DFT results

TiVGe2 (#44) was studied in DFT (PBEsol), where its polycrystalline shear wave velocity equals 2.327 km/s and its elastic Debye temperature θD equals 318.1 K. In2Al3P3As2 (#160) was studied in DFT (PBEsol), where its polycrystalline shear wave velocity equals 3.058 km/s and its elastic Debye temperature θD equals 355.0 K. ZnCdBi4O12 (Pm) was studied in MACE-MPA-0+D3(BJ) (machine-learned potential), where its polycrystalline shear wave velocity equals 2.226 km/s and its elastic Debye temperature θD equals 306.6 K. Within MACE-MPA-0 (machine-learned potential), YLuTaNbO8 (#3) is found to have a polycrystalline shear wave velocity of 2.788 km/s and an elastic Debye temperature θD of 400.4 K.